Calculated properties

BaNNbO2 (space group P31) by r2SCANh => optical permittivity ε_opt 5.78, frequency of the lowest Γ-point optical mode 101 cm⁻¹, highest zone-centre vibrational frequency including the LO shift 952 cm⁻¹
N2VZn (space group I-42d) by r2SCAN => theoretical band gap 0.00 eV
GeLi6Sb6SnTe14 (space group R3), temperature: 600, bands: hse06, carriers: electrons, doping: 19 by derived from strained cells' stresses (r2SCAN) => longitudinal elastic wave velocity vl 3.0 km s⁻¹
B2CoCrO6 (space group R-3), temperature: 300 by HSE06 (remark: without scattering by spins) => maximum directional lattice thermal conductivity κ_lat at room temperature (BTE with HSE06 force constants) 54.13 W m⁻¹ K⁻¹, mean lattice contribution to the thermal conductivity at room temperature with all elements monoisotopic (Boltzmann equation, HSE06) 52.34 W m⁻¹ K⁻¹, a-axis lattice thermal conductivity at room temperature (BTE, HSE06) 54.13 W m⁻¹ K⁻¹, HSE06-BTE κl ∥ b at room temperature 54.13 W m⁻¹ K⁻¹, κL along c at room temperature (HSE06, phonon BTE) 46.42 W m⁻¹ K⁻¹
Ba2Sr3Ge2N6 (space group C2/c) by HSE06 => ΔEf -0.63 eV atom⁻¹
OTaV7 (space group I-4m2) by PBEsol => theoretical band gap 0.00 eV
BC5K (space group Amm2) by HSE06 => ΔEf -0.15 eV atom⁻¹
Ag2LuPd2 (space group C2/m) by r2SCAN => V/N 17.6 Å³ per atom
Rb4Cd7In3Sb13 (space group R3m) by r2SCAN+rVV10 => G 21 GPa, E-modulus 53 GPa
NiAs-type MnSe by r2SCAN => G 33 GPa, E-modulus 86 GPa
As4BeMgSi2 (space group I-4), bands: hse06, direction: fastest, kelvin: 300, field: 100, length: 50 by ensemble Monte Carlo (on r2SCAN's valleys corrected by HSE06) => longitudinal electron mobility (∥ E, Monte Carlo) 990 cm²/Vs
FeAuO2 (space group P42/mcm) by r2SCAN+U => G 19 GPa, E-modulus 54 GPa
Ca3SnTe4 (space group P4/mmm) by r2SCAN+rVV10 => V/N 32.0 Å³ per atom
brookite TiO2 (space group Pbca), (031) surface by r2SCAN => surface energy σ 0.98 J/m2; vs experiment: TiO2 (brookite, Pbca): mean surface energy = 1 J/m² (calorimetry)
O6Ta2Zn(110) surface (space group P42/mnm) by r2SCAN => VBM depth below vacuum 7.88 eV
Ho2Ir (space group Pnma), (100) surface by r2SCAN => surface energy σ 1.22 J/m2